crystal  case  method  remark  ¹⁷O C_Q [MHz]
InGaZnO4 in a low-density amorphous state at 5.24 g/cm³  O atom (bonded to 2 In and 2 Zn at 1.92 to 2.23 Å), non-defective cell, melt-quench realization 3  LAK on r²SCAN geometries  such values missed their lab check; a learned potential made the glass  1.85